DFT results

## MgPt2Ga in I4/mmm
DFT (r2SCAN) results
electronic density of states near the Fermi level (within about 0.4 eV): 0.238 states/eV per atom

## V2Ru3 in I4/mmm
r²SCAN+rVV10 results
electronic density of states near the Fermi level (within about 0.4 eV): 0.801 states/eV per atom